According to WC, Ti2Ni2GeSi (P21/m, no. 11) (+1% biaxial strain in the (010) plane) (remark: doubtful: the average over energy may be far from the value at the Fermi level itself, and can even change the other way) has a density of electronic states g(E) within roughly 0.4 eV on either side of the Fermi level of 0.554 states/eV per atom.
According to DFT (PBE), the barium strontium titanium oxide Ba2SrTi3O9 (Cmmm, no. 65) (-3.6% uniaxial strain along [010]) has a lattice parameter along the a axis of 5.687 Å, a cell length b of 16.32 Å, a lattice constant c of 4.036 Å, a mass per unit volume of 5.761 g cm⁻³, a ⟨dNN⟩ of 2.121 Å and a distance from barium to the closest atom in its first coordination shell of 2.726 Å.